Pr8BiV4O20(AsO4)3 [I-42m] | HSE06 hybrid DFT (remark: 4f levels left out) | calculated band gap E_g: 3.8 eV